Task: estimate the LDA result for a (100) slab of Ge1 Si3 in P-4m2, No. 115 (5.8 Å thick hydrogen-passivated film).
Answer: ionization energy 4.68 eV

Q: What does PBEsol give for a (11-20) slab of In1 N1 Ti2 (around 9 Å in thickness, indices relative to the ordered structure's axes, outermost In exchanged for Tl)?
A: The work function is 3.67 eV.

Task: estimate the PBEsol result for a neutral Y-on-Pt antisite (Y_Pt) (site 4 of 4) in Ca1 Pt8 Y3 in P3m1, No. 156 (36-site supercell, all Δμ = 0 relative to the elemental phases).
Answer: formation enthalpy 1.05 eV

Q: What does PBEsol give for a (100) slab of C2 Ge5 Si3 in Imm2, No. 44 (5.4 Å thick film) (remark: doubtful: the cells may differ in a second way, such as a distortion that only some of them made, so their differences needn't come from the stated change)?
A: The mean density of states in a window of roughly ±0.2 eV centred on EF is 0.412 states/eV per atom.

Q: What does SOGGA11 give for Ag2 Co1 Nb4 in Cmmm, No. 65?
A: The calculated band gap is 0.00 eV.

Task: estimate the WC result for an Ag dopant on a Pt site (Ag_Pt) (next to 4 Al and 8 Pt) in Al1 Pt6 Sc1 in P4/mmm, No. 123 (substituted fraction x = 1/24).
Answer: mean density of states in a window of roughly ±0.4 eV centred on EF 0.537 states/eV per atom

Q: What does PET-OMat-S (machine-learned potential) give for a neutral missing N atom (v_N) (site 2 of 4) in Ge1 N4 Si2 in P2_1/m, No. 11 (28-site supercell, all Δμ = 0 relative to the elemental phases)?
A: The formation enthalpy is 3.14 eV.

Q: What does PBEsol give for the (100) surface of Rh3CuGa4 in I4/mmm (8.0 Å film)?
A: The work function is 4.75 eV.

Task: estimate the PET-OMat-S (machine-learned potential) result for Co1 Fe1 Ni1 Ru1 in Fmmm, No. 69.
Answer: E_f 0.09 eV/atom

Task: estimate the PET-OMat-S (machine-learned potential) result for Br3 Cl1 Ge1 Rb2 in Immm, No. 71 (remark: without LO-TO splitting).
Answer: highest optical phonon frequency at Γ 119 cm-1

Task: estimate the PBEsol result for an Y dopant on an Ag site (Y_Ag) in chalcopyrite silver indium disulfide in I-42d, No. 122 (substituted fraction x = 1/8).
Answer: calculated max. energy gap near EF 0.293 eV and calculated gap between the highest occupied and lowest unoccupied levels 0.000 eV
Experiment gives undoped AgInS2 (chalcopyrite, I-42d) a band gap of 1.9 eV.

Task: estimate the vdW-DF2 result for MnP-type NiSi in Pnma.
Answer: E_f -0.23 eV/atom
In the lab, NiSi (Pnma) shows a formation enthalpy of -20.6 kcal/mol, or -0.447 eV/atom (298 K).

Q: What does r2SCAN give for Co3 Ni1 Si4 Yb2 in C222, No. 21?
A: The volume is 14.5 Å^3/atom.

Task: estimate the MACE-MPA-0 (machine-learned potential) result for a (001) slab of Mo8 Nb3 W1 in Immm, No. 71 (9.5 Å thick film).
Answer: γ_surf 3.49 J m-2

Q: What does r2SCAN give for a neutral In vacancy in InAlSb2 in P-4m2 (32-atom cell) (remark: doubtful: the moment doesn't fit the electron count, so bands are partly filled on this k-mesh)?
A: The calculated max. energy gap near EF is 0.636 eV and the calculated gap between the highest occupied and lowest unoccupied levels is 0.000 eV.

Task: estimate the HSE06 result for a N dopant on a C site (N_C) (site 2 of 2) in C3 Sn2 Zr5 in C2/m, No. 12 (substituted fraction x = 1/9).
Answer: mean density of states in a window of roughly ±0.4 eV centred on EF 0.279 states/eV per atom

Q: What does SOGGA give for a (10-10) slab of Au1 In1 Sc1 in P6_3/mmc, No. 194 (12.4 Å thick film) (remark: doubtful: it includes the strain energy of another functional's geometry)?
A: The γ_surf is 1.48 J m-2.

Task: estimate the HSE06 result for the (110) surface of WCo3Al2 in P4/mmm (7.7 Å film).
Answer: work function 4.70 eV

Task: estimate the r2SCAN result for a neutral missing Ta atom (v_Ta) in Ca2 Mn1 O6 Ta1 in P2_1/m, No. 11 (40 atoms per supercell).
Answer: average outward displacement of the defect's nearest neighbors 0.202 angstrom and max. displacement of host atoms 0.454 angstrom

Q: What does r2SCAN give for the (11-20) surface of LaRhGa in P63/mmc (6.5 Å film) (remark: doubtful: the cell's symmetry or starting geometry may have kept it from a lower structure)?
A: The mean density of states in a window of roughly ±0.2 eV centred on EF is 0.866 states/eV per atom.

Q: What does optB88-vdW give for an atomically thin sheet of Br1 H1 I1 Y1 in P6_3mc, No. 186 (3-layer slab)?
A: The calculated band gap is 2.97 eV.

Task: estimate the r²SCAN+D3(BJ) result for a sheet of PdSnSe3.
Answer: work function 5.24 eV

Task: estimate the r2SCAN result for Co12 Mn2 Mo1 V1 in Imm2, No. 44 (remark: doubtful: two programs disagree under PBEsol).
Answer: mean density of states in a window of roughly ±0.4 eV centred on EF 1.057 states/eV per atom, spin polarisation of the electronic states near the Fermi level -45.84 % and maximum local spin moment 3.403 μB

Q: What does vdW-DF-cx give for Bi3 P4 S4 Sb1 in P1, No. 1?
A: The electron effective mass m* is 0.24 m_0.